1T-HfS2 [P-3m1] was studied in r²SCAN+D3(BJ), where its bulk modulus equals 40 GPa. As measured, HfS2 (P-3m1) has a bulk modulus of 31.9 GPa. orthorhombic In₃Hf₅ [Cmmm] was studied in PET-OMAD-S (machine-learned potential), where its bulk modulus equals 96 GPa. monoclinic Sc₆GeC [P2/m] was studied in MACE-MPA-0 (machine-learned potential), where its bulk modulus equals 57 GPa. cubic CuCo₃N [Pm3̄m] was studied in PET-OMat-S (machine-learned potential), where its bulk modulus equals 183 GPa. Within MACE-MPA-0 (machine-learned potential), Na3TaO4 [I-42m] is found to have a bulk modulus of 43 GPa. Within MACE-MPA-0 (machine-learned potential), hexagonal Ni₂Mo [P6/mmm] is found to have a bulk modulus of 260 GPa. hexagonal NaKRbSb [P6̄m2] was studied in r²SCAN, where its bulk modulus equals 15 GPa. Within GGA-PBEsol, InAlO3 [R3c] is found to have a bulk modulus of 181 GPa. monoclinic InBNP [C2/m] was studied in r²SCAN+rVV10, where its bulk modulus equals 104 GPa. tetragonal AlCuCoRu [P4mm] was studied in GGA-PBEsol, where its bulk modulus equals 203 GPa. cubic SnIrMnTi [F4̄3m] was studied in BLYP, where its bulk modulus equals 176 GPa. orthorhombic Ga₂Ru₃B₂ [Cmmm] was studied in HSE06, where its bulk modulus equals 256 GPa. Within PET-OMAD-S (machine-learned potential), NiAs-type zirconium monotelluride is found to have a bulk modulus of 97 GPa. Li2YScSe4 [P2/m] was studied in r²SCAN, where its bulk modulus equals 47 GPa. Within SevenNet-0 (machine-learned potential), tetragonal Pd₁₂VTi₂ [I4/m] is found to have a bulk modulus of 175 GPa. trigonal In₂AuNi₂ [P3m1] was studied in HSE06, where its bulk modulus equals 119 GPa.